First-principles data

Calculations on IrSiTi [Pnma, no. 62] (at 15 GPa) with r²SCAN yield a DOS near E_F (about ±0.4 eV) of 0.578 states/eV per atom.
Calculations on SSe₃TaW [P-3m1, no. 164] (at 8 GPa) with BEEF-vdW yield a DOS near E_F (about ±0.4 eV) of 0.351 states/eV per atom.
Calculations on ReSn₄Ta₃W₄ [Amm2, no. 38] (on the lattice of W4ReMo3Sn4) with r²SCAN yield a DOS near E_F (about ±0.4 eV) of 0.503 states/eV per atom.
Calculations on AuGa₂PdZr₂ [P3m1, no. 156] (P3m1 order with 25% unlike pairs) with vdW-DF-cx yield a DOS near E_F (about ±0.4 eV) of 0.545 states/eV per atom.
With mBEEF, we obtain for AlCo₂CuGaTi [Pmm2, no. 25] (Pmm2 order with 50% unlike pairs) a DOS near E_F (about ±0.4 eV) of 0.564 states/eV per atom.
Calculations on Pd3Ni3GeSi5 [P4mm] (-3.6% uniaxial strain along [110]) with HSE12s yield a DOS near E_F (about ±0.4 eV) of 0.229 states/eV per atom, a strain energy E_s of 14.05 meV/atom and a uniaxial stress (tension positive) of -9.470 GPa.
Calculations on AlMn [P4/mmm, no. 123] (+2.4% biaxial strain in the (001) plane, other dimensions held) with PBEsol (remark: not the ground state) yield a DOS near E_F (about ±0.4 eV) of 1.492 states/eV per atom, a largest single-site spin moment (m_max) of 1.855 Bohr magnetons, a strain energy E_s of 14.28 meV/atom and an average in-plane stress (tensile positive) of 6.701 GPa. When unstrained AlMn (τ, P4/mmm) is measured, the ordered moment is 1.94 μB (for Mn).
Calculations on Sc5Ge3 [P63/mcm] (-1.5% biaxial strain in the (0001) plane) with PBEsol (remark: doubtful: the average over energy may be far from the value at the Fermi level itself, and can even change the other way) yield a DOS near E_F (about ±0.4 eV) of 0.630 states/eV per atom.
With SCAN+rVV10, we obtain for In3B3N4P2 [Amm2] (at 15 GPa) a DOS near E_F (about ±0.4 eV) of 0.193 states/eV per atom.
With TM, we obtain for B₄MgSi [P6/mmm, no. 191] a DOS near E_F (about ±0.4 eV) of 0.157 states/eV per atom.
With r²SCAN+D4, we obtain for BaLuO₈P₂ [P-3m1, no. 164] (+2% biaxial strain in the (0001) plane, other dimensions held) a DOS near E_F (about ±0.4 eV) of 0.809 states/eV per atom, a strain energy E_s of 7.355 meV/atom and an average in-plane stress (tensile positive) of 3.565 GPa.
With TASK, we obtain for LiMnRu₂ [R-3m, no. 166] (at 12 GPa) a DOS near E_F (about ±0.4 eV) of 0.862 states/eV per atom and a largest single-site spin moment (m_max) of 2.809 Bohr magnetons.
With PBEsol, we obtain for Pd3Al7 [Im-3m] (remark: doubtful) a DOS near E_F (about ±0.4 eV) of 0.258 states/eV per atom.
With HSEsol+SOC, we obtain for In8Bi2AsP3 [Pm] a DOS near E_F (about ±0.4 eV) of 0.291 states/eV per atom.
Calculations on Ga₂Lu₉Zn [Cmmm, no. 65] with PBEsol yield a DOS near E_F (about ±0.4 eV) of 1.002 states/eV per atom, a Hill shear modulus of 37.38 GPa, a VRH-averaged elastic modulus E of 91.78 GPa, a VRH Poisson's ratio of 0.228, a longitudinal wave velocity of the polycrystalline aggregate of 3.222 km s⁻¹ and a polycrystalline shear wave velocity of 1.913 km s⁻¹.
Calculations on CGaLaScY [Pmmm, no. 47] with TM yield a DOS near E_F (about ±0.4 eV) of 0.530 states/eV per atom.